DFT results

r2SCAN predicts that rhenium (Re) (P6_3/mmc) (in shear on (0001) along [1-100], other stresses relaxed) (remark: in r2SCAN the structure is unstable, or nearly so, even before it's strained) has a shortest Re–Re bond length at peak stress among bonds present in the unstrained crystal of 2.62 angstrom and a maximum Re-Re distance at maximum stress among pairs that are neighbors at zero strain of 2.98 angstrom.